Computed values

At the r2SCAN+rVV10 level, Nb4CoNi5Al2 (Amm2) (remark: doubtful: the cell and its end members may not have kept one structure) shows an energy of mixing from Nb2Co3Al and Nb2Ni3Al in the P63/mmc structure of -4.848 meV/atom.
According to MACE-MPA-0 (machine-learned potential), Nb4Co3Ni3Al2 (#6) (remark: doubtful: the cell and its end members may not have kept one structure) has an energy of mixing from Nb2Co3Al and Nb2Ni3Al in the P63/mmc structure of -3.961 meV/atom.
At the r²SCAN level, Nb4Co5NiAl2 (#38) (remark: doubtful: the cell and its end members may not have kept one structure) shows an energy of mixing from Nb2Co3Al and Nb2Ni3Al in the P63/mmc structure of -3.722 meV/atom.